First-principles data

Within r²SCAN, rhombohedral Ta2ZnC in R-3m is found to have a B0 of 195 GPa. tetragonal Ba4SnH10 in I4/m was studied in GGA-PBEsol, where its orientationally averaged effective hole mass (harmonic average) equals 0.518 m_e. tetragonal Sr2Pt3LiSn4 in P-4m2 was studied in r²SCAN, where its density equals 8.858 g/cc, its mean nearest-neighbor separation equals 2.847 Å, its cell length a equals 4.645 Å, its length of lattice vector c equals 10.79 Å and its mean bond length between the Li site and its 4 nearest neighbours equals 2.696 Å. orthorhombic TiAlMo5 in Fmm2 (under an applied pressure of 6 GPa) was studied in r²SCAN-L, where its average DOS within approximately ±0.2 eV of the Fermi level equals 0.713 states/eV per atom. Within HSEsol, C6H12S2 in P-1 is found to have a calculated direct gap Eg,dir of 3.387 eV. ZrTaNb in P3m1 was studied in TPSS, where its reflectance at 589 nm equals 53.99 %, its RI at 589 nm equals 2.233, its extinction coefficient at 589 nm equals 2.993, its RI at 193 nm equals 0.844 and its extinction coefficient at 193 nm equals 2.669. monoclinic ruthenium triiodide in C2/m was studied in HSE, where its maximum spin magnetic moment on a single atom equals 0.842 μ_B. rhombohedral ordered MoTe0.25S1.75 in R3m was studied in r²SCAN+rVV10, where its cell length a equals 6.426 Å, its length of lattice vector c equals 19.36 Å, its density equals 5.295 g/cc and its mean nearest-neighbor separation equals 2.431 Å.